DFT results

1L-ZrSe₂ on polar 1L-In₂S₃ (α-In₂Se₃ type), 1×1 stacked on 1×1, lattice mismatch accommodated by straining the polar layer, polarized away from ZrSe₂ with its sixfold-coordinated side in contact | HSE06-D3(BJ) on r²SCAN+rVV10 geometries (remark: not checked against measurements) | electrostatic potential step (vacuum above minus below): -1.684 V